r2SCAN predicts that a substitutional Fe impurity at the Zr site in ordered Hf₀.₅Zr₀.₅O₂ (P1̄) (chemically ordered alloy) has a number of unpaired electrons in the +1 charge state of 3, a number of unpaired electrons in the 0 charge state of 4, a number of unpaired electrons in the -1 charge state of 5 and a number of unpaired electrons in the -2 charge state of 4.